DFT results

compound & symmetry & experimental value & method & remark & result \\
\hline
Tl$_4$InS$_3$ & I4/m & - & HSE06 & - & theoretical direct band gap 1.32 eV \\
ordered CsIn$_{0.5}$Ga$_{0.5}$Se$_2$ & C2/m & - & HSE06 & - & theoretical direct band gap 2.04 eV \\
Zr$_2$Te$_3$I$_4$ & Cm & - & HSE06 & - & theoretical direct band gap 1.95 eV \\
tondiite (Cu$_3$Mg(OH)$_6$Cl$_2$) & - & - & r2SCAN+rVV10 & - & theoretical direct band gap 1.34 eV \\
half-Heusler LiCdSb & - & - & HSE06 & - & theoretical direct band gap 0.69 eV \\
NaScSe2 & R-3m & - & HSE06 & - & theoretical direct band gap 3.05 eV; density 4.08 g/cc; formation energy ΔE$_{cp}$ relative to the most competing phases -131 meV/atom \\
Li$_3$BiCuO$_5$ & P$\bar{1}$ & - & r²SCAN & - & theoretical direct band gap 0.95 eV \\
CsCdSbTe3 & Cmcm & - & HSE06 & - & theoretical direct band gap 0.93 eV \\
KF$_2$ & I4/mcm & - & PBE0 & - & theoretical direct band gap 5.30 eV; density 2.49 g/cc; formation energy ΔE$_{cp}$ relative to the most competing phases 47 meV/atom \\
As$_4$S$_7$ & P1 & - & r2SCAN+D4 & - & theoretical direct band gap 2.10 eV \\
Ag$_2$BiSbSe$_4$ & Imma & - & HSE06 & - & theoretical direct band gap 1.47 eV \\
BiMgO$_2$Br & P4mm & - & HSE06 & - & theoretical direct band gap 4.33 eV \\
Bi$_2$Se$_3$ & Fddd & Bi2Se3 (tetradymite, R-3m): band gap = 0.27 eV (298 K) & r2SCAN+rVV10 & - & theoretical direct band gap 0.82 eV \\
ZnMoTeO6 & P21212 & - & HSE06 & - & theoretical direct band gap 4.25 eV \\
NaLiGeS$_3$ & Cc & - & HSE06 & - & theoretical direct band gap 2.82 eV \\
SrCu$_2$ZnO$_4$ & P4/mmm & - & HSE06 & - & theoretical direct band gap 2.87 eV; density 5.24 g/cc \\
IrSeCl & P63mc & - & r2SCAN+rVV10 & - & theoretical direct band gap 1.89 eV \\
LiAgCl4 & C2/m & - & r²SCAN & - & theoretical direct band gap 0.48 eV \\
NaNdO$_2$ & I4$_1$/amd & - & HSE06 & 4f levels left out & theoretical direct band gap 5.05 eV \\
Na$_2$Se & P$\bar{6}$2m & - & HSE06 & - & theoretical direct band gap 2.36 eV \\
Cs$_2$BiTaO$_6$ & Fm$\bar{3}$m & - & HSE06 & - & theoretical direct band gap 1.17 eV \\
Pb2CdF6 & I4/mmm & - & HSE06 & - & theoretical direct band gap 5.00 eV \\
β-HfNBr & R$\bar{3}$m & - & r2SCAN+rVV10 & - & theoretical direct band gap 2.74 eV \\
ordered Cs$_{0.5}$K$_{0.5}$Cl & R$\bar{3}$m & - & PBE & - & theoretical direct band gap 4.86 eV \\